Calculated properties

Task: estimate the RPBE result for a (1 0 1) slab of orthorhombic UIrGe in Pnma (slab: large).
Answer: E_ads of CO (RPBE) -1.147 eV

Q: What does RPBE give for a (1 0 4) slab of tetragonal Fe5Ni3 in P4/mmm?
A: The E_ads of CO (RPBE) is -1.45 eV, the E_ads of COOH (RPBE) is -0.76 eV and the ΔE_CO* − ΔE_COOH* calculated with RPBE is -0.69 eV.

Task: estimate the RPBE result for a (0 1 1) slab of orthorhombic TiMoAs2 in Pmc21.
Answer: E_ads of CO (RPBE) -1.823 eV

Q: What does RPBE give for a (01-12) slab of rhombohedral ZnSnBiAs in R3m (remark: relaxed again to a volume 10% larger than its try's)?
A: The E_ads of CO (RPBE) is -0.08 eV, the E_ads of COOH (RPBE) is -0.18 eV and the ΔE_CO* − ΔE_COOH* calculated with RPBE is 0.09 eV.

Task: estimate the RPBE result for trigonal Zr6N in P-31m (remark: −3.20 eV and −3.32 eV on other faces).
Answer: E_ads of CO (RPBE) -2.612 eV

Task: estimate the RPBE result for the (010) surface of SrPdIn2 in Cmcm.
Answer: E_ads of CO (RPBE) -0.46 eV

Q: What does RPBE give for a (1 1 0) slab of tetragonal Ti2Ta3Mo4 in I4/mmm (slab: large)?
A: The E_ads of CO (RPBE) is -2.359 eV.

Task: estimate the RPBE result for a (0 0 1) slab of orthorhombic Sc6Pt5Ga in Cmmm.
Answer: E_ads of CO (RPBE) -0.967 eV

Task: estimate the RPBE result for a (2 0 -1) slab of monoclinic ZrMoSb4 in Cm.
Answer: E_ads of CO (RPBE) -1.01 eV

Q: What does RPBE give for a (0001) slab of hexagonal IrAl3 in P63/mmc (slab: large)?
A: The E_ads of CO (RPBE) is -0.68 eV.

Task: estimate the RPBE result for a (0001) slab of rhombohedral LaRh3 in R-3m.
Answer: E_ads of CO (RPBE) -2.204 eV

Q: What does RPBE give for a (11-22) slab of hexagonal KZnBi in P-6m2 (remark: relaxed again to a c axis 7% longer than its try's)?
A: The E_ads of CO (RPBE) is -0.12 eV, the E_ads of COOH (RPBE) is -0.19 eV and the ΔE_CO* − ΔE_COOH* calculated with RPBE is 0.07 eV.

Q: What does RPBE give for a (1 0 3) slab of tetragonal La3Nb2N6 in I4/mmm?
A: The E_ads of CO (RPBE) is -1.42 eV.

Q: What does RPBE give for orthorhombic Ru5Rh7 in Cmmm?
A: The E_ads of CO (RPBE) is -1.71 eV and the E_ads of COOH (RPBE) is -1.15 eV.

Task: estimate the RPBE result for a (1 0 0) slab of orthorhombic TaPt3 in Pmmn.
Answer: E_ads of CO (RPBE) -1.13 eV

Q: What does RPBE give for a (10-10) slab of hexagonal LaVGe3 in P63/mmc?
A: The E_ads of CO (RPBE) is -0.34 eV.